Computed values

| Formula | System | Theory | Remark | In 1s binding energy shift in the initial-state approximation, relative to the In mean in the pristine film [eV] | Initial-state ΔBE(In 1s) vs. the same atom without the defect [eV] |
|---|---|---|---|---|---|
| amorphous InGaZnO4 (cooled at 270 K/ps) | In atom (bonded to 5 O; 3.66 Å from the defect) at an O vacancy (charge 0; the missing O was bonded to 1 In and 2 Ga; nearest metals Ga at 1.4 Å, Ga at 1.5 Å, In at 2.3 Å, In at 3.3 Å and In at 3.7 Å) | r2SCAN | not checked against measurements; a learned potential made the glass; includes a lasting rearrangement of the glass; with the core hole its sign may differ | 0.92 | 0.30 |